Calculated properties

cubic Zr-Au-Al compound Zr3Au2Al (Fd-3m, #227), substitutional molybdenum on the zirconium site, 1/12 substitution / r²SCAN+D3(BJ)-ATM / theoretical E_gap (HOMO-LUMO): 0.000 eV
NiAs-type niobium(II) sulfide (P63/mmc, #194), (10-10) slab, film thickness 11.3 Å / r²SCAN+D3(BJ)-ATM / work function: 4.07 eV